DFT results

crystal; space group; system; functional; remark; result
AlS3Y; Pnma, no. 62; wavelength: 193, thickness: 2000, diameter: 50, bias: 3, gap: HSE06, bands: semilocal; a photodiode's simulation (drift-diffusion, with HSE06's gap and AMSET on r2SCAN's bands); -; photodiode quantum efficiency (QE) at 193 nm 100 %
orthorhombic perovskite AlO3Sc; -; wavelength: 193, thickness: 2000, diameter: 50, bias: 3, gap: HSE06, bands: semilocal, hole mobility: 49; a photodiode's simulation (drift-diffusion from r2SCAN and HSE06, with an input set by hand); with an input set by hand; "photodiode quantum efficiency (QE) at 193 nm 0.00 %; product of 3 dB bandwidth and QE 0.00 GHz"